Simulation summary

- amorphous SiO2 slab bearing 4.1 OH per square nanometer of surface, band of the bend of OH bonded to Si (mixed with the Si-O stretch of OH bonded to Si; motion of the slab's own bonds; the 2nd highest in wavenumber of 3 such; one mode per cell) at the reacting site before the step O-H* + (O)2Hf(C5H5)(NMe2)* → (O)3Hf(C5H5)* + HNMe2 (earlier: HfCp(NMe2)3 binds at O-H and loses NMe2 as HNMe2, then the grafted group loses NMe2 as HNMe2 to another O-H), supercell cross-section 1.5 nm²: rev-vdW-DF2 (remark: not checked against measurements; one small patch, and a learned potential made the glass) integrated IR absorption intensity per cell, polarised along the surface normal 2.6 km/mol
- hydroxyl-terminated α-Al2O3(0001) (15.3 μ-OH/nm²), band of the bend of OH bonded to two Al (the 3rd highest in wavenumber of 3 such; 2 modes per cell) at the reacting site after the step O-H* + SiPh(OMe)3 → O-SiPh(OMe)2* + MeOH, supercell cross-section 1.4 nm²: rev-vdW-DF2 (remark: not checked against measurements; the product may have lower forms) integrated IR absorption intensity per cell, polarised along the surface normal 8.2 km/mol
- H-saturated Si(100)-2×1 (two H per dimer, one on each Si), band of the C-H stretch of CH bonded to two C (2 modes per cell) at the reacting site after the step Si-H* + Ir(acac)3 → Si-Ir(acac)2* + Hacac, supercell cross-section 1.2 nm²: rev-vdW-DF2 (remark: not checked against measurements; the product may have lower forms) integrated IR absorption intensity per cell, polarised along the surface normal 2.7 km/mol
- hydroxylated m-HfO2(-111) with 2.3 terminal and 2.3 bridging OH groups per nm², band of the O-H stretch of OH bonded to two Hf (2 modes per cell) at the reacting site before the step O-H* + RuCp2 → O-Ru(C5H5)* + CpH, supercell cross-section 1.3 nm²: PBEsol (remark: not checked against measurements; rough, from few k-points) sum of the two in-plane components of the infrared intensity per cell 59 km/mol
- β-Si3N4(0001) with 6.0 NH2 and 6.0 NH per nm², band of the free N-H stretch of hydrogen-bonded NH2 bonded to Hf and Si (one mode per cell) at the reacting site before the step N-HfCl2(NH2)* + NH3 → N-HfCl(NH2)2* + HCl (earlier: HfCl4 binds at N-H and loses Cl as HCl, then NH3 replaces the grafted group's Cl with NH2, releasing HCl), 1.5 nm² cell: rev-vdW-DF2 (remark: not checked against measurements) integrated IR absorption intensity per cell, polarised along the surface normal 10 km/mol
- Mo(110) (clean), band of the in-plane vibration of H bonded to three Mo (mixed with the up-and-down vibration of H bonded to three Mo; the 2nd highest in wavenumber of 3 such; one mode per cell) at the reacting site before the step SiH2* → SiH* + H* (earlier: SiH4 dissociates at its bond to H, then the fragment gives H to the face), supercell cross-section 1.1 nm²: r2SCAN+rVV10 (remark: not checked against measurements) integrated IR absorption intensity per cell, polarised along the surface normal 0.0 km/mol
- amorphous InGaZnO4 with 6.9 OH per nm², band of the Ga-O stretch of O bonded to Ga and Si (mixed with the symmetric Si-C stretch of CH3 bonded to Si; Si-O stretch of O bonded to Ga and Si; one mode per cell) at the reacting site before the step O-H* + O-SiMe2(NMe2)* → (O)2SiMe2* + HNMe2 (earlier: SiMe2(NMe2)2 binds at O-H and loses NMe2 as HNMe2), 1.2 nm² cell: r2SCAN+rVV10 (remark: not checked against measurements; one small patch, and a learned potential made the glass) integrated IR absorption intensity per cell, polarised along the surface normal 2.0 km/mol